Computed values

1. NbRh3In2 in No. 123: MACE-MPA-0 (machine-learned potential) elastic stiffness c44 75.52 GPa, ν (Hill average) 0.322, vL (polycrystal) 4.728 km s⁻¹, polycrystalline transverse sound velocity 2.421 km s⁻¹, Debye temperature ΘD from the average sound velocity 315.7 K
2. Cs2TiP2 in No. 72, vanadium atom occupying a titanium lattice site, 1 out of 6: PBEsol theoretical E_gap (HOMO-LUMO) 0.019 eV